Simulation summary

| compound | symmetry | case | theory | density of states N(E) averaged over approximately EF ± 0.4 eV [states/eV per atom] |
|---|---|---|---|---|
| La3SnSb2 | Immm | - | HSE | 0.458 |
| Ba2AgIn3Sn4 | P-4m2 | neutral Ag antisite on the In site (AgIn) (5-fold site), 30-atom cell | r²SCAN+SOC | 0.328 |
| PdNiGe | P4/nmm | Bi substituting for Ni, 1 in 8 | r²SCAN+rVV10 | 0.448 |
| Nb4W3 | R-3m | - | GGA-PBEsol | 0.830 |
| Ta8V8Fe5Co3 | P422 | - | DFT-LDA | 1.246 |
| Li4Ba3Bi4 | C2/m | neutral Li interstitial, 33-atom cell | GGA-PBEsol | 0.138 |
| Zr2Pt3NiSi4 | P-4m2 | - | WC | 0.404 |
| ScPdNi4 | F-43m | Y replacing Sc (YSc), 1 in 4 | HSE | 0.682 |